HSE run on KTiIO6 in No. 149 finished: theoretical minimum direct energy gap = 3.99 eV
the Bethe-Salpeter equation (on r²SCAN's bands) run on Ca2NbO3N in Pca21 finished: BSE binding energy of the lowest singlet exciton = 0.514 eV, energy of the first bright exciton relative to the lowest singlet exciton = 0.000 meV, energy spacing from the lowest singlet exciton (S1) to the first nondark one = 0.000 meV, first bright exciton's total oscillator strength = 1.15 per nm³, oscillator strength f of the lowest-energy bright exciton, maximized over light polarization = 3.5 per nm³, singlet–triplet energy gap ΔEST = 190.5 meV
DD-RSH-CAM with spin-orbit coupling run on Cs2LiAlP2 in No. 72 finished: theoretical bandgap = 2.6 eV
HSE run on KAuS in Cmcm finished: theoretical minimum direct energy gap = 3.23 eV, volumetric mass density = 5.11 g/cm3, energy above the convex hull of competing phases = 12 meV per atom
r²SCAN run on KBi3O6 in No. 146 finished: electronic part of the relative permittivity at the r²SCAN level = 6.07
PET-MAD, anharmonic (SCPH), static frequency at 300 K, on a structure that the potential relaxed and DFT didn't run on NaAlSe2 in No. 140, temperature: 300 finished: static-limit frequency of the softest q = 0 optical phonon at 300 K from SCPH with a machine-learned force field = 62 1/cm
r²SCAN+rVV10 run on PbPtF8 in R-3, no spin finished: volumetric mass density = 7.47 g/cm3, cohesion energy = 3.39 eV/atom
r²SCAN run on Lu3B2N3 in Cmmm finished: volumetric mass density = 10.60 g/cm3, energy above the convex hull of competing phases = 33 meV per atom, cohesion energy = 6.57 eV/atom, D(EF) = 0.13 per eV per atom
GGA-PBEsol run on Y2ReTc3 in No. 194 finished: mean atomic volume = 18 Å3/atom
r²SCAN run on D022 VAl3 in No. 139 finished: volumetric mass density = 3.79 g/cm3, energy above the convex hull of competing phases = -108 meV per atom, cohesion energy = 4.20 eV/atom, D(EF) = 0.17 per eV per atom
r²SCAN run on ScIrSb in No. 216 finished: ΔEf = -1.0 eV/atom
r²SCAN+rVV10 run on K2PdP2 in P21/m, no spin finished: volumetric mass density = 3.24 g/cm3, cohesion energy = 3.12 eV/atom [lab value: K2PdP2 (K2PdAs2 type, Cmcm): density 3.142 g/cm³ (X-ray)]
PBE0 run on V2O5 in No. 59 finished: magnetic moment per atom = 0.0 μB/atom
Boltzmann equation in PET-MAD, on a structure that the potential relaxed and DFT didn't run on ScAlO3 in R3c, temperature: 300 finished: relative coherence contribution to the lattice thermal conductivity at 300 K (BTE, machine-learned potential) = 4 %, four-phonon scattering fraction for heat-carrying phonons at 300 K (BTE, MLIP) = 2 %, κ-weighted median phonon MFP (MLIP, BTE, 300 K) = 43.3 nm
r²SCAN run on YMgSn in I4/mmm finished: width of the spectral range with hyperbolic behavior = 0.00 eV, metric chroma (C*) = 4, lightness index L* = 74, a* (CIE 1976 L*a*b*) = -2, b* value = 3, lowest plasma energy ħω_p over all polarisations = 2.10 eV
r²SCAN run on Rb2Cr3Se4 in No. 8 finished: ΔEf = -1.0 eV/atom
a learned potential, Reuss's bound at 300 K, on a structure that the potential relaxed and DFT didn't run on calcite-type FeBO3 in No. 167 finished: bulk modulus in the Reuss approximation at 300 K computed with a machine-learned force field = 186.7 GPa [lab value: bulk modulus 223.5 GPa (trigonal, 298 K, adiabatic, Hill average from measured single-crystal stiffnesses, Brillouin scattering)]
a learned potential, harmonic, on a structure that the potential relaxed and DFT didn't run on Cs2Ti3O7 in P-421m finished: MLIP-predicted lowest ω_opt(Γ) (< 0 if imaginary) = 37 1/cm, highest zone-centre mode wavenumber from an ML force field neglecting LO/TO splitting = 915 1/cm, MLIP-predicted frequency of the softest cell-doubling mode (negative for an unstable mode) = 36 1/cm, frequency of the most unstable phonon mode with a machine-learned interatomic potential (negative, or 0 if all modes are stable) = 0 1/cm, highest phonon frequency from a machine-learned interatomic potential = 969 1/cm, first moment of the normalised phonon DOS from a machine-learned potential = 339 1/cm
r²SCAN run on CdGa2O4 in No. 63 finished: ΔEf = -1.8 eV/atom [lab value: CdGa2O4 (Fd-3m): formation enthalpy -324.1 kcal/mol (298 K)]
r²SCAN run on TcMnAs in P-62m finished: mean atomic volume = 15 Å3/atom
GGA-PBEsol run on Na3AlF6 in R3 finished: max. longitudinal piezoelectric e coefficient = 0.94 C/m², max. longitudinal piezoelectric d coefficient = 24.7 pC/N, maximum longitudinal piezoelectric voltage coefficient = 244.8 mV m/N, max. piezoelectric d_shear over all cuts = 24.0 pC/N, hydrostatic piezoelectric coefficient dh = 11.7 pC/N, maximum thickness-extensional electromechanical coupling coefficient k_t² = 17.2 %
GGA-PBEsol run on SrBiI in I4/mmm finished: volumetric mass density = 6.87 g/cm3, D(EF) = 0.21 per eV per atom
at 0 K, PBEsol run on Cs3V5O14 in P31m finished: largest linear electro-optic coefficient at constant strain = 13.19 pm/V, largest product of refractive index cubed and clamped Pockels coefficient = 113.9 pm/V, maximum ratio of clamped n³r to the dielectric constant in the field direction = 5.24 pm/V
r²SCAN run on CaCu5-type SrPt5 finished: volumetric mass density = 15.75 g/cm3, energy above the convex hull of competing phases = -47 meV per atom, cohesion energy = 5.63 eV/atom, D(EF) = 0.50 per eV per atom [lab value: density 16.14 g/cm³ (Cu5Ca type)]